SrMo0.5Cr0.5O4 [I41/a], random alloy by HSE -> band gap from the valence band maximum to the conduction band edge near k = (0.35, 0.54, 0) 4.35 eV
MoSe1.778S0.222 [P63/mmc], random alloy by HSE -> K-valley conduction band energy relative to the VBM 1.54 eV
As<sub>2</sub>S<sub>1.125</sub>Se<sub>1.875</sub> [P2<sub>1</sub>/c], disordered solid solution by HSE -> E<sub>c</sub>(Γ) − E<sub>VBM</sub> 2.24 eV, band gap from the valence band maximum to the conduction band edge near k = (0.23, 0.31, −0.28) 2.26 eV
Hf<sub>0.625</sub>Sn<sub>0.375</sub>O<sub>2</sub> [Pbcn], disordered solid solution by HSE -> band gap from the valence band maximum to the conduction band edge near k = (0.04, 0, 0.16) 5.26 eV
La<sub>0.25</sub>Bi<sub>0.75</sub>VO<sub>4</sub> [I4<sub>1</sub>/amd], disordered solid solution by HSE -> energy gap to the conduction band edge at the zone-boundary point k = (0.5, 0, 0.5) 4.17 eV, E<sub>c</sub>(Γ) − E<sub>VBM</sub> 4.31 eV
MoS<sub>1.744</sub>O<sub>0.256</sub> [R3m], disordered solid solution by HSE -> band gap from the valence band maximum to the conduction band edge near k = (0.18, 0.18, 0) 1.61 eV
Ag<sub>0.312</sub>Cu<sub>2.688</sub>PS<sub>4</sub> [Pmn2<sub>1</sub>], disordered solid solution by HSE -> energy gap to the conduction band edge at the zone-boundary point k = (0, 0.5, 0) 2.56 eV
Zr<sub>0.1</sub>Hf<sub>0.9</sub>O<sub>2</sub> [P2<sub>1</sub>/c], disordered solid solution by HSE -> band gap from the valence band maximum to the conduction band edge near k = (0.45, 0, 0.14) 5.60 eV
Sb<sub>1.5</sub>Bi<sub>0.5</sub>Se<sub>3</sub> [Pnma], disordered solid solution by HSE -> band gap from the valence band maximum to the conduction band edge near k = (0.27, 0.29, 0) 1.61 eV, band gap from the valence band maximum to the conduction band edge near k = (0, 0.14, 0) 1.61 eV, energy gap to the conduction band edge at the zone-boundary point k = (0.5, 0, 0) 1.67 eV
Cu<sub>2</sub>ZnGeTe<sub>3.75</sub>S<sub>0.25</sub> [I-4], disordered solid solution by HSE -> energy gap to the conduction band edge at the zone-boundary point k = (0, 0, 1) 0.97 eV
ZrGe<sub>0.25</sub>Si<sub>0.75</sub>O<sub>4</sub> [I4<sub>1</sub>/a], disordered solid solution by HSE -> band gap from the valence band maximum to the conduction band edge near k = (0.55, 0.13, 0.02) 6.02 eV, band gap from the valence band maximum to the conduction band edge near k = (0, 0, 0.64) 6.13 eV
Cu2Zn0.5Mg0.5SiS4 [Pmn21], random alloy by HSE -> band gap from the valence band maximum to the conduction band edge near k = (0, 0, 0.4) 3.12 eV, band gap from the valence band maximum to the conduction band edge near k = (0, 0, 0.22) 3.23 eV
SrAg0.75Cu0.25As [P63/mmc], random alloy by HSE -> energy of the lowest conduction band at M above the valence-band top 0.87 eV
In<sub>0.5</sub>Ga<sub>0.5</sub>Se [P6<sub>3</sub>/mmc], disordered solid solution by HSE -> energy of the lowest conduction band at M above the valence-band top 1.68 eV
Mg0.889Zn0.111Te [F-43m], random alloy by HSE -> E<sub>c</sub>(X) − E<sub>VBM</sub> 3.48 eV
IrAs2.25P0.75 [Im-3], random alloy by HSE -> band gap from the valence band maximum to the conduction band edge near k = (0.28, 0, 0) 0.81 eV, H-valley conduction band energy relative to the VBM 1.23 eV